formula & method & remark & result \\
\hline
amorphous In87W13 oxide & r2SCAN+rVV10 & a learned potential made the glass & average Born dynamical charge of indium 3.35 e; average Born dynamical charge of oxygen -2.18 e; average Born dynamical charge of tungsten 6.06 e \\
amorphous aluminum silicon oxynitride (Al0.6Si0.4O1.093N0.404) & r2SCAN+rVV10 & a learned potential made the glass & average Born dynamical charge of aluminum 2.75 e; average Born dynamical charge of nitrogen -2.17 e; average Born dynamical charge of oxygen -1.86 e; average Born dynamical charge of silicon 3.14 e \\
amorphous lanthanum aluminum oxynitride (La0.61Al0.39O1.186N0.209) & r2SCAN+rVV10 & a learned potential made the glass & average Born dynamical charge of aluminum 2.57 e; average Born dynamical charge of lanthanum 3.99 e; average Born dynamical charge of nitrogen -2.81 e; average Born dynamical charge of oxygen -2.40 e \\
amorphous Ta0.71Hf0.17Zr0.12O2.35 & r2SCAN+rVV10 & a learned potential made the glass & average Born dynamical charge of hafnium 5.18 e; average Born dynamical charge of oxygen -2.49 e; average Born dynamical charge of tantalum 6.10 e; average Born dynamical charge of zirconium 5.51 e \\
amorphous aluminum silicon yttrium oxynitride (Al0.45Si0.3Y0.25O1.37N0.187) & r2SCAN+rVV10 & a learned potential made the glass & average Born dynamical charge of aluminum 2.74 e; average Born dynamical charge of nitrogen -2.24 e; average Born dynamical charge of oxygen -1.96 e; average Born dynamical charge of silicon 3.17 e; average Born dynamical charge of yttrium 3.65 e \\
amorphous Hf59Al30Ti11 oxide & r2SCAN+rVV10 & a learned potential made the glass & average Born dynamical charge of aluminum 3.06 e; average Born dynamical charge of hafnium 4.89 e; average Born dynamical charge of oxygen -2.32 e; average Born dynamical charge of titanium 4.56 e \\
amorphous Si0.5K0.3Ge0.2O1.55 & r2SCAN+rVV10 & a learned potential made the glass; the cells have voids & average Born dynamical charge of germanium 3.01 e; average Born dynamical charge of potassium 1.18 e; average Born dynamical charge of oxygen -1.61 e; average Born dynamical charge of silicon 3.07 e \\
amorphous Ta0.58Bi0.34Ti0.08O2.12 & r2SCAN+rVV10 & a learned potential made the glass & average Born dynamical charge of bismuth 4.39 e; average Born dynamical charge of oxygen -2.54 e; average Born dynamical charge of tantalum 6.07 e; average Born dynamical charge of titanium 4.95 e \\
amorphous Si0.66Al0.12P0.12Y0.1O1.95 & r2SCAN+rVV10 & a learned potential made the glass & average Born dynamical charge of aluminum 2.75 e; average Born dynamical charge of oxygen -1.66 e; average Born dynamical charge of phosphorus 3.50 e; average Born dynamical charge of silicon 3.23 e; average Born dynamical charge of yttrium 3.55 e \\
amorphous In0.74Mg0.26O1.37 & r2SCAN+rVV10 & a learned potential made the glass & average Born dynamical charge of indium 3.18 e; average Born dynamical charge of magnesium 2.06 e; average Born dynamical charge of oxygen -2.11 e \\
amorphous Ta0.87La0.07Hf0.06O2.4 & r2SCAN+rVV10 & a learned potential made the glass & average Born dynamical charge of hafnium 5.40 e; average Born dynamical charge of lanthanum 4.57 e; average Born dynamical charge of oxygen -2.49 e; average Born dynamical charge of tantalum 6.11 e \\
amorphous S0.44Se0.37As0.19 & r2SCAN+rVV10 & a learned potential made the glass & average Born dynamical charge of arsenic 1.73 e; average Born dynamical charge of sulfur -0.58 e; average Born dynamical charge of selenium -0.21 e \\